Computed values

- PdAu14In (No. 38), neutral Au vacancy (VAu) (site 6 of 7), 32-atom cell, from the pure elements: SevenNet-0 (machine-learned potential) formation energy 0.27 eV